Computed values

r2SCAN run on boron nitride (BN) in #216, vacancy-assisted diffusion of substitutional S on N sites, path: the lowest for long-range travel, charge +2 (remark: the pair may not be bound; not checked against measurements) finished: migration barrier = 7.29 eV, migration volume (positive if pressure raises the barrier) = 3.5 Å³, slope of the migration barrier with tensile biaxial strain in the (001) plane (minimum over orientations) = -366 meV/%, slope of the migration barrier with tensile biaxial strain in the (001) plane (maximum over orientations) = 237 meV/%, slope of the migration barrier with tensile strain under uniaxial stress along [110] (minimum over orientations) = -249 meV/%, slope of the migration barrier with tensile strain under uniaxial stress along [110] (maximum over orientations) = 173 meV/%
optB86b-vdW on r2SCAN geometries run on tantalum mononitride (TaN) in #187, vacancy-assisted Sb migration, substituting for N, as a complex with a vacant N site (remark: not checked against measurements; a structure wasn't relaxed in its final electronic state; activation energies built on it missed their lab check) finished: migration barrier (within the (001) plane) = 4.39 eV, upper bound on the migration barrier (in all three dimensions) = 6.36 eV, top of the highest hop in which the guest moves (above the lowest guest-vacancy pair) = 4.39 eV
RPBE run on diffusion of the Si self-interstitial along the coincidence interface of B20 CoSi(001) with Ti(0001), near-coincidence match 6:15, rotated through 0°, Ti layer strained in plane by 3.4% and -0.5% (remark: the same calculation in r2SCAN missed its lab check; an idealized interface; metastable, as the host can rebuild around the defect; not relaxed in its magnetic state; may depend on the cell's width; the interface was relaxed in a higher electronic state) finished: migration barrier (along [100]) = 2.46 eV
PBEsol on r2SCAN geometries run on titanium monocarbide (TiC) in #225, vacancy-assisted Ir migration, substituting for C, as a complex with a vacant C site (remark: not checked against measurements; activation energies built on it missed their lab check) finished: migration barrier (in all three dimensions) = 2.43 eV, top of the highest hop in which the guest moves (above the lowest guest-vacancy pair) = 2.43 eV
optB86b-vdW on r2SCAN geometries run on WSi2 in I4/mmm, Cd migration by the interstitial mechanism (remark: not checked against measurements; a lower, disordered structure isn't counted) finished: migration barrier (within the (001) plane) = 1.06 eV, upper bound on the migration barrier (in all three dimensions) = 3.25 eV
HSE06 run on hafnium orthosilicate (HfSiO₄) in #141, Niᵢ migration, path: the lowest for long-range travel along one line, charge +2 (remark: not checked against measurements) finished: migration barrier = 0.76 eV, migration volume (positive if pressure raises the barrier) = 2.4 Å³
r2SCAN run on moly disilicide (MoSi₂) in #139, Inᵢ migration (remark: not checked against measurements; a lower, disordered structure isn't counted) finished: migration barrier (within the (001) plane) = 2.04 eV, upper bound on the migration barrier (in all three dimensions) = 3.64 eV
HSE06 run on zincblende gallium(III) arsenide, Sbᵢ migration, path: the lowest for long-range travel, charge +1 finished: migration barrier = 0.94 eV
optB86b-vdW on r2SCAN geometries run on TiSi in Pnma, Cu migration by the vacancy mechanism, on Si's site, paired with a vacancy of Si, axes b < c < a (remark: not checked against measurements; an upper bound; activation energies built on it missed their lab check) finished: migration barrier (along [010]) = 2.77 eV, upper bound on the migration barrier (in all three dimensions) = 2.81 eV
r2SCAN run on diffusion of the pair of substitutional Ag and a vacancy on Ni sites along the Σ5 (310)[001] symmetric tilt grain boundary in CsCl-type NiAl (remark: not checked against measurements; a lower path may exist) finished: migration barrier (along [001]) = 2.16 eV
PBEsol on r2SCAN geometries run on ZrC in Fm-3m, Na migration by the interstitial mechanism (remark: not checked against measurements) finished: migration barrier (in all three dimensions) = 1.74 eV, solution energy at the highest saddle (against bulk Na) = 9.18 eV
PBEsol on r2SCAN geometries run on tungsten semicarbide (W₂C) in #162, vacancy-assisted Ta migration, substituting for W, as a complex with a vacant W site (remark: not checked against measurements; activation energies built on it missed their lab check) finished: migration barrier (along [001]) = 3.13 eV, upper bound on the migration barrier (in all three dimensions) = 3.22 eV, top of the highest hop in which the guest moves (above the lowest guest-vacancy pair) = 2.63 eV
PBEsol on r2SCAN geometries run on Ta2N in P-31m, Sb migration by the interstitial mechanism (remark: not checked against measurements) finished: migration barrier (within the (001) plane) = 1.22 eV, migration barrier (in all three dimensions) = 2.87 eV, solution energy at the highest saddle (against bulk Sb) = 10.13 eV
PBEsol on r2SCAN geometries run on NbSi2 in P6222, Sc migration by the vacancy mechanism, on Nb's site, paired with a vacancy of Nb (remark: not checked against measurements; an upper bound; activation energies built on it missed their lab check) finished: migration barrier (along [001]) = 5.04 eV, upper bound on the migration barrier (in all three dimensions) = 5.04 eV, top of the highest hop in which the guest moves (above the lowest guest-vacancy pair) = 5.04 eV
r2SCAN run on diffusion of the pair of substitutional As and a vacancy on Si sites along the Σ3 (112)[1-10] symmetric tilt grain boundary in diamond-cubic Si, charge state of the defect: 0 (remark: not checked against measurements) finished: migration barrier (along [1-10]) = 1.93 eV, migration barrier (along [11-1]) = 2.28 eV, migration barrier in the easiest direction minus the bulk's = 0.79 eV, migration barrier in the easiest direction minus the bulk's, plus the segregation energy = 0.02 eV
r2SCAN run on niobium(IV) carbide (NbC) in #225, Inᵢ migration (remark: not checked against measurements) finished: migration barrier (in all three dimensions) = 3.32 eV, solution energy at the highest saddle (against bulk In) = 14.39 eV, energy of the true interstitial above the lowest form, where it takes a host atom's site = 1.61 eV, migration barrier as a true interstitial, never resting on a host atom's site = 1.72 eV
PBEsol on r2SCAN geometries run on Ni2Si in Pnma, Na migration by the vacancy mechanism, on Ni's site, paired with a vacancy of Ni, axes b < a < c (remark: not checked against measurements; activation energies built on it missed their lab check) finished: migration barrier (along [100]) = 1.58 eV, upper bound on the migration barrier (within the (001) plane) = 1.73 eV, upper bound on the migration barrier (in all three dimensions) = 1.90 eV, top of the highest hop in which the guest moves (above the lowest guest-vacancy pair) = 1.07 eV
PBEsol on r2SCAN geometries run on Ta in Im-3m, Cd migration by the vacancy mechanism, on Ta's site, paired with a vacancy of Ta (remark: not checked against measurements) finished: migration barrier (in all three dimensions) = 0.93 eV, top of the highest hop in which the guest moves (above the lowest guest-vacancy pair) = 0.71 eV, solute-vacancy binding energy (positive if they attract) = 0.30 eV
RPBE on r2SCAN geometries run on TiTaN2 in I41/amd, Au migration by the interstitial mechanism, an ordered alloy (remark: not checked against measurements) finished: migration barrier (along [100]) = 2.05 eV, migration barrier (in all three dimensions) = 2.18 eV, solution energy at the highest saddle (against bulk Au) = 11.92 eV, energy of the true interstitial above the lowest form, where it takes a host atom's site = 1.33 eV, migration barrier as a true interstitial, never resting on a host atom's site = 0.81 eV
PBEsol on r2SCAN geometries run on Ti2AlN in P63/mmc, Cr migration by the interstitial mechanism (remark: not checked against measurements) finished: migration barrier (within the (001) plane) = 0.32 eV, upper bound on the migration barrier (in all three dimensions) = 4.87 eV, solution energy at the highest saddle (against bulk Cr) = 3.69 eV